{"formula": "CsGdS2", "sg": "P63/mmc", "xc": "r²SCAN+rVV10", "E_form [eV atom⁻¹]": -2.14}
{"formula": "InBa3As3", "sg": "Pnma", "xc": "r²SCAN+rVV10", "E_form [eV atom⁻¹]": -1.23}
{"formula": "GaTa3C", "sg": "Cmcm", "xc": "r2SCAN meta-GGA", "E_form [eV atom⁻¹]": -0.56}
{"formula": "Pt2RaS4", "sg": "P2_1/m", "xc": "r2SCAN meta-GGA", "E_form [eV atom⁻¹]": -1.02}
{"formula": "Ru2NbSn", "sg": "I4/mmm", "xc": "r2SCAN meta-GGA", "E_form [eV atom⁻¹]": -0.29}
{"formula": "PuMnKS3", "sg": "Cmcm", "xc": "r²SCAN+rVV10", "E_form [eV atom⁻¹]": -1.65}
{"formula": "Co2MgPbF8", "sg": "P2/m", "xc": "r²SCAN+U", "E_form [eV atom⁻¹]": -2.71}
{"formula": "InHf2B", "sg": "R-3m", "xc": "r2SCAN meta-GGA", "E_form [eV atom⁻¹]": -0.51}